Compound, Method, Remark, Result
Si46N33H21 glass (ρ = 2.543 g/cm³), r2SCAN+rVV10, a learned potential made the glass, mean Born charge (H) -0.50 e; mean Born charge (N) -2.79 e; mean Born charge (Si) 2.23 e
Ge30Te28Se42 glass (at.%), r2SCAN+rVV10, a learned potential made the glass, mean Born charge (Ge) 2.31 e; mean Born charge (Se) -1.40 e; mean Born charge (Te) -0.38 e
amorphous Si81Sr19 oxynitride with 56% N, r2SCAN+rVV10, a learned potential made the glass; this method failed its lab check; its conductivities tend to be low, Allen-Feldman thermal conductivity (600 K) 1.11 W/(m K)
amorphous Al-P-Si-O (cation ratio Al:P:Si = 63:30:7), r2SCAN+rVV10, a learned potential made the glass; this method failed its lab check; its conductivities tend to be low, Allen-Feldman thermal conductivity (100 K) 0.452 W/(m K); Allen-Feldman thermal conductivity (150 K) 0.667 W/(m K); Allen-Feldman thermal conductivity (200 K) 0.826 W/(m K); Allen-Feldman thermal conductivity (250 K) 0.942 W/(m K); Allen-Feldman thermal conductivity (400 K) 1.14 W/(m K); Allen-Feldman thermal conductivity (500 K) 1.21 W/(m K)